Calculated properties

| compound | symmetry | system | functional | remark | result |
|---|---|---|---|---|---|
| divanadium nitride | #162 | Oᵢ migration, along [001], the slowest diffusion direction | r2SCAN + harmonic transition-state theory | not checked against measurements; one saddle of the network is mostly a move of host atoms, with an assumed prefactor | common logarithm of the diffusion constant in m² s⁻¹ at 100 °C -41.8; common logarithm of the diffusion constant in m² s⁻¹ at 400 °C -26.0; common logarithm of the diffusion constant in m² s⁻¹ at 800 °C -18.7; diffusion activation energy Q (from the slope of the Arrhenius plot at 400 °C) 2.61 eV; base-10 logarithm of the Arrhenius prefactor for diffusion in m²/s at 400 °C -6.4 |
| one additional N atom incorporated in an amorphous Ta₇₅Si₂₅ matrix | - | averaged over cells, tunneling neglected | PBEsol + harmonic transition-state theory on rescaled r2SCAN geometries and vibrations | not checked against measurements; the glass itself settled at a site, which makes this unsure; a most stable site has a host atom moved to another place, and a lower one may have been missed; for H in metallic glasses such barriers are mostly above the measured ones; a learned potential made the glass; may be off by several orders of magnitude | decadic logarithm of the 25 °C diffusion constant in m²/s -49.8; decadic logarithm of the 100 °C diffusion constant in m²/s -41.1; decadic logarithm of the 400 °C diffusion constant in m²/s -25.6 |
| zirconium | #194 | Cᵢ migration, easiest diffusion direction, lying in (001) | r2SCAN+rVV10 + harmonic transition-state theory on rescaled r2SCAN geometries and vibrations | the same calculation in r2SCAN missed its lab check on diffusivities | common logarithm of the diffusion constant in m² s⁻¹ at 100 °C -36.3; common logarithm of the diffusion constant in m² s⁻¹ at 400 °C -22.7; common logarithm of the diffusion constant in m² s⁻¹ at 800 °C -16.4; diffusion activation energy Q (from the slope of the Arrhenius plot at 400 °C) 2.25 eV; base-10 logarithm of the Arrhenius prefactor for diffusion in m²/s at 400 °C -5.9 |
| tantalum mononitride | #189 | Bᵢ migration, B on the N site with that atom kicked out in the ground state, along the fastest diffusion direction, [001] | PBEsol + harmonic transition-state theory on rescaled r2SCAN geometries and vibrations | not checked against measurements; one saddle of the network is mostly a move of host atoms, with an assumed prefactor; most of the impurity would be trapped at vacancies, so a measured diffusivity would be lower | common logarithm of the diffusion constant in m² s⁻¹ at 100 °C -46.7; common logarithm of the diffusion constant in m² s⁻¹ at 400 °C -28.8; common logarithm of the diffusion constant in m² s⁻¹ at 800 °C -20.5; diffusion activation energy Q (from the slope of the Arrhenius plot at 400 °C) 2.98 eV; base-10 logarithm of the Arrhenius prefactor for diffusion in m²/s at 400 °C -6.5 |
| vanadium disilicide | #180 | Pᵢ migration, phosphorus substitutes for and ejects a lattice silicon atom during migration, within the (001) plane, where diffusion is slowest | r2SCAN + harmonic transition-state theory | not checked against measurements; one saddle of the network is mostly a move of host atoms, with an assumed prefactor; a lower path may have been missed; most of the impurity would be trapped at vacancies, so a measured diffusivity would be lower | common logarithm of the diffusion constant in m² s⁻¹ at 100 °C -25.9; common logarithm of the diffusion constant in m² s⁻¹ at 400 °C -17.1; common logarithm of the diffusion constant in m² s⁻¹ at 800 °C -13.0; diffusion activation energy Q (from the slope of the Arrhenius plot at 400 °C) 1.46 eV; base-10 logarithm of the Arrhenius prefactor for diffusion in m²/s at 400 °C -6.1 |
| MoSi2 | I4/mmm | Cl migration by the interstitial mechanism, on the way Cl takes a site of Si and pushes that atom out, in the fastest direction, within the (001) plane | r2SCAN+rVV10 + harmonic transition-state theory on rescaled r2SCAN geometries and vibrations | not checked against measurements; one saddle of the network is mostly a move of host atoms, with an assumed prefactor; most of the impurity would be trapped at vacancies, so a measured diffusivity would be lower | common logarithm of the diffusion constant in m² s⁻¹ at 100 °C -23.5; common logarithm of the diffusion constant in m² s⁻¹ at 400 °C -16.0; common logarithm of the diffusion constant in m² s⁻¹ at 800 °C -12.6; diffusion activation energy Q (from the slope of the Arrhenius plot at 400 °C) 1.23 eV; base-10 logarithm of the Arrhenius prefactor for diffusion in m²/s at 400 °C -6.8 |
| an extra S atom in amorphous Ta4N5 | - | mean over cells, no tunneling | r2SCAN + harmonic transition-state theory | not checked against measurements; a most stable site has a host atom moved to another place, and a lower one may have been missed; a site's energy may be too low, if the glass itself settled; mostly host atoms move at a saddle, so the prefactor is poor; leaves out a cell with no converged saddle; for H in metallic glasses such barriers are mostly above the measured ones; a learned potential made the glass; may be off by several orders of magnitude | decadic logarithm of the 25 °C diffusion constant in m²/s -81.8; decadic logarithm of the 100 °C diffusion constant in m²/s -66.7; decadic logarithm of the 400 °C diffusion constant in m²/s -40.0 |
| Os | P63/mmc | F migration by the interstitial mechanism, in the fastest direction, along [001] | RPBE + harmonic transition-state theory on rescaled r2SCAN geometries and vibrations | not checked against measurements; most of the impurity would be trapped at vacancies, so a measured diffusivity would be lower; reaching this path from the most stable site may cost more | common logarithm of the diffusion constant in m² s⁻¹ at 100 °C -18.8; common logarithm of the diffusion constant in m² s⁻¹ at 400 °C -13.2; common logarithm of the diffusion constant in m² s⁻¹ at 800 °C -10.5; diffusion activation energy Q (from the slope of the Arrhenius plot at 400 °C) 0.95 eV; base-10 logarithm of the Arrhenius prefactor for diffusion in m²/s at 400 °C -6.0 |